First-principles data

formula; space group; case; method; remark; result; observed
ZrSeTe; P3m1, #156; sheet, 1-layer; LDA; -; work function φ 5.1 eV; -
RuRh; P-6m2, #187; (11-20) slab, film thickness 6.7 Å; RPBE; doubtful: it includes the strain energy of another functional's geometry; surface energy γ 2.6 J/m^2; -
LaTe3; Cmcm, #63; -; PET-OMat-S (machine-learned potential); doubtful: it includes the strain energy of another functional's geometry; formation energy per atom -1.1 eV atom⁻¹; -
Ba3Al2Si2; Immm, #71; (100) slab, film thickness 10.6 Å; r2SCAN+rVV10; -; work function φ 3.1 eV; -
RuCo4; C2/m; (001) surface, 15.8 Å film; PET-OMat-S (machine-learned potential); -; surface energy γ 2.7 J/m^2; -
1T-HfS2; P-3m1; sheet, 1 layer; LDA; -; ionization potential 6.5 eV; -
Cu2Al3; P-3m1, #164; neutral interstitial O atom (O_i), 30-atom simulation cell; PBE; -; density of states within about 0.4 eV of the Fermi energy 0.255 states/eV per atom; -
Sc3Al2N5; C2/m; -; PBE; -; average electron effective mass 0.32 m_0; -
GeP; -; sheet; HSE06+D3(BJ); -; E_vac − E_CBM 3.6 eV; -
Li6ZnCl8; Fm-3m, #225; -; HSE06@PBE; -; "computed maximum bandgap in the neighbourhood of the Fermi energy 5.890 eV; computed energy gap between occupied and unoccupied states 5.890 eV"; -
Si2GeSn; P3m1, #156; (11-20) slab, H-terminated 8.2 Å slab; PBE; -; ionization potential 4.8 eV; -
Zn2STe; P3m1, #156; (11-20) slab, film thickness 6.1 Å; HSE06; -; ionization potential 6.2 eV; -
TiTaRu2; Fm-3m, #225; (110) slab, film thickness 6.6 Å; PBEsol; -; "mean nearest-neighbour (NN) spacing 2.620 Å; height difference between the highest and lowest nuclei in the film 4.510 Å; shortest nearest-neighbor distance 2.552 Å"; -
InS; C2/m; -; PBE+D3(BJ); -; mean interlayer distance 3.964 Å; -
Cd2SSe; P3m1, #156; -; HSE06; -; computed lowest direct bandgap 1.660 eV; -
InGaSb2; P3m1, #156; (11-20) slab, film thickness 4.5 Å; PBEsol; -; E_vac − E_CBM 3.8 eV; -
Nb2AsP; Pmm2, #25; (100) slab, film thickness 15.2 Å; optB88-vdW; -; work function φ 4.8 eV; -
AuCuCd2Pb2; F222; -; PET-MAD-S 1.6 (machine-learned potential); -; lowest zone-centre optic mode frequency (negative when imaginary) 37.70 cm-1; -
AlBN2; P3m1, #156; (11-20) slab, film thickness 7.1 Å; LDA; doubtful: it includes the strain energy of another functional's geometry; surface energy γ 1.3 J/m^2; -
CuFeOSe; P3m1, #156; -; PBE; not the ground state; volume 16 A^3/atom; -
CdO; Fm-3m, #225; (110) slab, film thickness 10.0 Å; PBEsol; -; "mean nearest-neighbour (NN) spacing 2.283 Å; height difference between the highest and lowest nuclei in the film 8.157 Å; shortest nearest-neighbor distance 2.254 Å"; -
CsRbH4P2O8; Pm, #6; -; MACE-MPA-0 (machine-learned potential); -; maximum zone-centre vibrational frequency of the computational cell 2750 cm-1; -
NaLaOSe; R3m, #160; substitutional As impurity at the Se site (AsSe), 1/13 substitution; optB88-vdW; -; "total spin magnetic moment of the cell 1 μ_B; maximum local spin moment 0.561 μ_B"; -
ZrTi4N5; I4/m, #87; substitutional Mo impurity at the Ti site (MoTi), 1/16 substitution; LDA; -; density of states within about 0.4 eV of the Fermi energy 0.411 states/eV per atom; -
Cs2TeBr3Cl3; Fmm2, #42; -; PBEsol; -; "theoretical density 4.038 g cm⁻³; mean nearest-neighbour (NN) spacing 2.869 Å; unit cell dimension a 10.60 Å; cell parameter along the b axis 10.72 Å; unit cell dimension c 10.71 Å; average Cl nearest-neighbor distance 2.547 Å"; -
RuNiGe4; R-3m, #166; (11-20) slab, film thickness 8.1 Å; PET-OMat-S (machine-learned potential); -; surface energy γ 0.9 J/m^2; -
2H-SiC; P63mc, #186; substitutional In impurity at the Si site (InSi), 1/18 substitution; PBE; doubtful: it includes the strain energy of another functional's geometry; substitutional energy 4.5 eV; -
nantokite (CuCl); -; (110) slab, film thickness 3.8 Å; PBE; -; ionization potential 4.7 eV; -
InGaO3; R32, #155; substitutional Zr impurity at the In site (ZrIn), 1/8 substitution; PET-OMat-S+D3(BJ) (machine-learned potential); -; substitutional energy -4.5 eV; -
InGaTeSe; -; sheet; PBEsol; -; "average in-plane Young's modulus Y2D 52.68 N/m; mixing enthalpy ΔH_mix with respect to InGaSe2 and InGaTe2 in the same 2D structure 9.556 meV atom⁻¹"; -
t-Te; -; neutral monovacancy (VTe), (0001) biaxial strain ε = +1.6%, 27-atom cell, relative to the pure elements; PET-MAD-S 1.6+D3(BJ) (machine-learned potential); -; E_form 1.0 eV; Te (P3121): vacancy formation energy 0.8 eV (single crystal, approximate, from quenched-in acceptor concentration attributed to vacancies, quenching)
Mg2ZnO3; Immm; (010) surface, 8.5 Å film; PBE; -; E_vac − E_CBM 2.7 eV; -